DFT results

formula & space group & method & remark & result \\
\hline
VMn2Sn & Fm-3m & r²SCAN & doubtful & single-crystal elastic constant C12 88.54 GPa; single-crystal elastic constant C44 84.25 GPa; maximum local spin moment 3.709 Bohr magnetons; Poisson's ratio (Voigt–Reuss–Hill average) 0.313; v$_L$ (polycrystal) 4.597 km s⁻¹; aggregate shear-wave velocity V$_S$ 2.398 km s⁻¹ \\
ordered RuSn$_{0.5}$Si$_{0.5}$ & #4 & GGA-PBEsol & - & calculated band gap 0.00 eV \\